Computed values

Task: estimate the r2SCAN+D3(BJ)-ATM result for a freestanding sheet of monoclinic Ta$_2$Pt$_3$S$_2$Se$_8$ (C2/m) (2-layer slab).
Answer: vacuum work function 5.36 eV

Task: estimate the PBEsol+DMFT result for Pb substituting for Sb in NiSnSb (R-3m) (1 in 8).
Answer: max. long-lived d moment (PM state) 0.064 μB and largest equal-time local magnetic moment of any d shell 0.958 μB

Task: estimate the r2SCAN result for the (010) facet of orthorhombic LaGaSe$_2$ (Pmc2$_1$) (slab thickness = 11.6 Å).
Answer: ionisation energy 3.44 eV

Task: estimate the HSE06 result for a neutral Ge-on-Te antisite (Ge$_{Te}$) (site 2 of 3) in monoclinic ordered GeSe$_{0.25}$Te$_{0.75}$ (Cm) (relative to the pure elements, supercell of 32 atoms) (remark: doubtful: it includes the strain energy of another functional's geometry).
Answer: E$_{form}$ 1.46 eV

Task: estimate the PBEsol result for N substituting for O (N$_{O}$) in tetragonal Cu$_6$InO$_8$ (I4/mmm) (1 out of 16).
Answer: ΔE$_{sub}$ 2.99 eV

Task: estimate the r2SCAN result for a neutral Fe vacancy in Fe2IrCo5 (I4/mmm) (32-atom cell).
Answer: DOS near E$_F$ (about ±0.4 eV) 0.694 states/eV per atom, spin polarization near the Fermi level -64.96 %, M$_{tot}$ per cell 61.88 μB and largest single-site spin moment (m$_{max}$) 3.031 μB

Task: estimate the r2SCAN+rVV10 result for Sb substituting for S (Sb$_{S}$) (site 1 of 4) in 6R-TaS$_2$ (R3m) (1 out of 16) (remark: doubtful: the cells may differ in a second way, such as a distortion that only some of them made, so their differences needn't come from the stated change).
Answer: ΔE$_{sub}$ 2.34 eV

Task: estimate the PBEsol result for tetragonal ordered Rb$_{0.5}$Na$_{0.5}$CdBi (P4mm).
Answer: bulk modulus K 17 GPa

Q: What does PET-OMat-S (machine-learned potential) give for the (10$\bar{1}$0) facet of hexagonal La$_2$PtAs$_2$ (P6$_3$/mmc) (slab thickness = 7.5 Å)?
A: The E$_{surf}$ is 1.14 J m-2.

Q: What does PBEsol give for S substituting for Br (S$_{Br}$) in cubic LiBr (F$\bar{4}$3m) (1 out of 27)?
A: The M$_{tot}$ per cell is 1 μB and the largest single-site spin moment (m$_{max}$) is 0.567 μB.

Task: estimate the LDA result for the (110) facet of tetragonal IrNi$_4$ (I4/m) (slab thickness = 11.9 Å) (remark: doubtful).
Answer: vacuum work function 4.58 eV

Q: What does r2SCAN give for the (11-20) surface of ZrAuIn (P63mc) (6.9 Å film)?
A: The vacuum work function is 4.49 eV.

Q: What does PBEsol give for the (100) surface of GeSiC (I-4m2) (5.0 Å film) (remark: doubtful)?
A: The DOS near E$_F$ (about ±0.2 eV) is 0.426 states/eV per atom.

Task: estimate the SCAN+rVV10 result for a neutral S vacancy (site 5 of 7) in Ta2W2S7Te (P3m1) (36-atom cell, from the pure elements) (remark: doubtful: it includes the strain energy of another functional's geometry).
Answer: E$_{form}$ 2.91 eV

Task: estimate the HSE06 result for Pb substituting for Sn (Pb$_{Sn}$) in triclinic Cu$_2$ZnSnSSe$_3$ (P1) (1 out of 4).
Answer: calculated electronic gap between occupied and empty levels 0.365 eV

Task: estimate the r2SCAN result for the (001) facet of orthorhombic Cu$_3$ZnAl$_2$ (Imma) (slab thickness = 18.8 Å).
Answer: mean distance to the closest neighbouring atom 2.529 Å, height difference between the highest and lowest nuclei in the film 16.91 Å and shortest interatomic distance 2.507 Å

Q: What does PBEsol give for Ge substituting for Ga (Ge$_{Ga}$) (site 1 of 3) in orthorhombic Sr$_2$Au$_3$CuGa$_4$ (C222) (1 out of 12)?
A: The ΔE$_{sub}$ is 0.19 eV.

Q: What does HSE06 give for Ag substituting for Pt (Ag$_{Pt}$) (site 3 of 4) in tetragonal Mg$_2$RuPt$_9$ (P4/mmm) (1 out of 18)?
A: The DOS near E$_F$ (about ±0.4 eV) is 0.564 states/eV per atom.

Q: What does MACE-MPA-0 (machine-learned potential) give for triclinic ordered RbTe$_{0.5}$Se$_{0.5}$S$_2$ (P1)?
A: The elastic Debye temperature θ$_D$ is 113.1 K.

Q: What does r2SCAN give for a neutral Ti-on-Zn antisite in Ti2NbZn (I4/mmm) (36-atom cell)?
A: The DOS near E$_F$ (about ±0.4 eV) is 1.013 states/eV per atom.

Q: What does PBEsol give for the (10$\bar{1}$0) facet of hexagonal ZrRh$_3$Ge$_2$ (P6$_3$/mmc) (slab thickness = 11.0 Å)?
A: The E$_{surf}$ is 2.07 J m-2.

Q: What does r2SCAN-L give for Ta substituting for Nb (next to 5 Nb and 3 W) in Nb4W3 (R-3m) (1 in 16)?
A: The DOS near E$_F$ (about ±0.4 eV) is 0.883 states/eV per atom.

Task: estimate the vdW-DF-C09 result for Al substituting for Cu (Al$_{Cu}$) (4-fold site) in α-Cu$_3$V$_2$O$_8$ (P$\bar{1}$) (1 out of 6).
Answer: M$_{tot}$ per cell 2 μB and largest single-site spin moment (m$_{max}$) 0.438 μB

Q: What does r2SCAN give for the (010) facet of orthorhombic La$_2$RhSn$_4$ (Amm2) (slab thickness = 11.5 Å) (remark: doubtful: the cell's symmetry or starting geometry may have kept it from a lower structure)?
A: The E$_{surf}$ is 1.11 J m-2.